PBE run on tetragonal O6Sr2TiZr [I4/m, No. 87], (100) slab, 11.2 Å thick film finished: IP = 6.23 eV
PBE+D3 run on In5GaSe6 [Cm], sheet, 1 layer (remark: doubtful) finished: IP = 6.00 eV
LDA run on HfSiO4 [F-43m], (110) surface, 8.7 Å film finished: IP = 5.88 eV
MS2 run on B4 MgO, (10-10) slab, 5.7 Å thick film finished: IP = 5.62 eV [measured: MgO (Fm-3m): ionisation energy 9.1 eV (UPS)]
PBE run on SSeW, neutral v_Se defect (site 3 of 3) in a sheet, periodic cell with 27 atoms (remark: doubtful) finished: IP = 5.53 eV
HSE03 run on monoclinic SeTe2 [C2, No. 5], (100) slab, 7.2 Å thick film (remark: doubtful: the k-points may have missed a band edge, or a crossing of bands) finished: IP = 5.14 eV
PBE run on monoclinic GeO4Si [P21/c, No. 14], (010) slab, 8.7 Å thick film finished: IP = 8.37 eV
PBEsol+D3 run on MgCdZnTe3 [P3m1], (11-20) surface, 9.1 Å film finished: IP = 5.50 eV
PBE0 run on O2Ti-II [Pbcn, No. 60], (100) slab, 4.5 Å thick film finished: IP = 9.42 eV [measured: O2Ti (anatase, I41/amd): ionisation energy 7.3 eV (valence band maximum relative to vacuum)]
r2SCAN run on SnSSe [I41md], (110) surface, 10.6 Å film finished: IP = 6.01 eV
LDA run on InSbTe3, sheet (remark: doubtful) finished: IP = 5.35 eV
HSE06@PBE run on tetragonal MgO2Zn [P4/mmm, No. 123], (110) slab, 8.5 Å thick film finished: IP = 5.87 eV
PBE run on orthorhombic GeSi [Pmma, No. 51], (100) slab, H-terminated 5.9 Å slab finished: IP = 4.76 eV
rSCAN run on Mo3S2SeTe3, sheet (remark: doubtful) finished: IP = 4.74 eV
optB88-vdW run on LiSbTe2 [P-3m1], (10-10) surface, 14.8 Å film finished: IP = 5.17 eV
PBE run on cubic GeSn [F-43m, No. 216], (110) slab, H-terminated 4.3 Å slab finished: IP = 4.81 eV
HSE06 run on BN, Ge substituting for B in a sheet, 1 in 16 (remark: doubtful) finished: IP = 5.78 eV
LDA run on rhombohedral GaO3Sc [R-3, No. 148], (11-20) slab, 5.2 Å thick film finished: IP = 6.90 eV
PBE run on rhombohedral BrKO3 [R3m, No. 160], (11-20) slab, 15.1 Å thick film finished: IP = 6.43 eV
r2SCAN+D4 run on monoclinic In6SSe4Te [Cm, No. 8], sheet, 1-layer slab (remark: doubtful) finished: IP = 6.04 eV
PBE+D3 run on rhombohedral BiI6Sb [R3, No. 146], sheet, 2 ML finished: IP = 6.13 eV
RPBE run on monoclinic Al3Ga2Sb5 [C2, No. 5], (100) slab, 19.4 Å thick film finished: IP = 4.48 eV
PBEsol run on hexagonal diamond Sn, (0001) slab, H-terminated 3.8 Å slab finished: IP = 4.90 eV
HSEsol run on alpha-Ge, (001) slab, H-terminated 5.8 Å slab finished: IP = 5.53 eV